Computed values

Crystal & Space group & Theory & Remark & Result \\
\hline
RbIO3(11-20) [R3m] covered by Zr2InN(0001) [P63/mmc] & - & r²SCAN+rVV10 & - & closest atomic contact across the interface 2.10 Å; interfacial dipole -0.0103 eV \\
Mn4Fe3Al & Immm & r2SCAN & - & crystal density 6.75 g/cm³; energy relative to competing phases 42 meV/atom; atomisation energy per atom 3.87 eV per atom; total density of states (TDOS) at EF 0.53 per eV per atom \\
Al(111) [Fm-3m] covered by AlTi4N3(0001) [P63/mmc] & - & r²SCAN+rVV10 & - & work of separation W_sep 3.93 J m⁻²; closest atomic contact across the interface 2.59 Å; work function difference (film minus the substrate) 0.781 eV \\
Sr3Fe–a-ZrO2 interface & - & r2SCAN & a learned potential made the glass & Φm,vac (separated metal slab) 2.69 eV \\
MgWO4(010) [P2/c] covered by Hf(10-10) [P63/mmc] & - & r²SCAN+rVV10 & this method failed a lab check: work of separation & work of separation W_sep 2.15 J m⁻² \\
RbDyS2(0001) [R-3m] covered by Ni3Si(111) [Pm-3m] & - & r²SCAN+rVV10 & - & closest atomic contact across the interface 3.32 Å; interfacial dipole 3.44 eV \\
Ba2NF(10-14) [R-3m]/ZnCr2O4(100) [Fd-3m] & - & r²SCAN+rVV10 with HSE06 band edges & - & valence band offset Ev(film) − Ev(substrate) 1.52 eV; conduction band offset Ec(film) − Ec(substrate) -0.900 eV \\
amorphous Hf0.7Mg0.3O1.7 on GaN & - & dielectric-dependent PBE0 & a learned potential made the glass & calculated insulator band gap 6.09 eV \\